Computed values

formula  space group  theory  atomic volume [Å³ per atom]
tetragonal K₂SnTe₄Zn  I4̄2m  PBEsol  31.9
rhombohedral Lu₂SbTe  R3m  rSCAN  28.2
tetragonal AlNb₂Zr  P4/mmm  optB88-vdW  18.7
Co4HfNbSi4  Cmmm  PBEsol  12.7